Computed values

SevenNet-0+D3(BJ) (machine-learned potential) run on Sr2HfSnO6 (space group I4/m) finished: lowest optical phonon at the zone centre (negative if imaginary) = -80.77 cm⁻¹
HSE06@PBE run on ordered WS0.5Se1.5, freestanding sheet finished: calculated band gap = 2.18 eV
PBE0 run on tetragonal ordered Sc0.75Ga0.25N (space group P4/mmm), +3.6% shear strain between [100] and [001] finished: calculated smallest direct gap = 1.883 eV
DFT-PBEsol run on monoclinic PtPdSe4 (space group P21/c), -0.8% uniaxial strain along [001] finished: lattice constant a = 7.818 Å, lattice constant b = 5.737 Å, lattice constant c = 5.817 Å, density = 7.860 g/cm³, mean distance to the nearest neighbour = 2.415 Å, shortest distance from Se to its first shell of neighbours = 2.395 Å
PET-OMat-S (machine-learned potential) run on orthorhombic ordered W0.5Mo0.5Si2 (space group Cmmm) finished: volume = 13.6 Å³/atom
DFT (LDA) run on TaWMoS6, sheet finished: formation energy = -1.08 eV/atom
DFT-HSE06 run on trigonal Hg6S2Se3Te (space group P3m1), +2% biaxial strain in the (0001) plane, other dimensions held finished: calculated band gap = 0.00 eV
DFT-r2SCAN run on Cr2AlGaO6 (space group R3) (remark: not the ground state) finished: magnetic moment = 0.60 μB/atom